Calculated properties

Compound; System; Theory; Remark; Base-10 logarithm of the forward reaction rate constant in s⁻¹ at 200 °C; Base-10 logarithm of the forward reaction rate constant in s⁻¹ at 300 °C; Base-10 logarithm of the forward reaction rate constant in s⁻¹ at 400 °C
reaction MoCp(CO)2(NO)* → Mo(cyclo[CCHCHCHCH])(CO)2(NO)* + H* on Mo(110) precovered with 11.4 O per nm²; slab area 1.75 × 10⁻¹⁴ cm² per cell; harmonic transition-state theory on rev-vdW-DF2; "this method missed its lab check on clean surfaces' barriers; the layer rearranges into a higher form than its reference, and a lower one may exist; the layer has a lower arrangement that the search missed; may be too fast, as any rise to the separated fragments isn't counted"; -0.1; 2.2; 3.9
reaction Rh(EtCp)(CO)2* → Rh(EtCp)(CO)* + CO* on Rh(111) precovered with 7.6 CO per nm²; slab area 1.57 × 10⁻¹⁴ cm² per cell; harmonic transition-state theory on RPBE//rev-vdW-DF2; may be too fast, as any rise to the separated fragments isn't counted; 11.9; 12.1; 12.2
decomposition of surface-bound Ir(CH2CHCH2)(CO)3 to surface-bound Ir(CH2CHCH)(CO)3 and H on Ir(111) with 5.6 coadsorbed CO per nm²; slab area 1.61 × 10⁻¹⁴ cm² per cell; harmonic transition-state theory on r2SCAN+rVV10//rev-vdW-DF2; "the same calculation in rev-vdW-DF2 missed its lab check on clean surfaces' barriers; a bond is so stretched that an adsorbate may be little more than its pieces; a ligand is bound by another atom than usual; an adsorbed state may be short-lived; the barrier may be far too high, as the path may not begin at the reactant's lowest pose; may be too fast, as any rise to the separated fragments isn't counted"; 5.6; 6.9; 7.7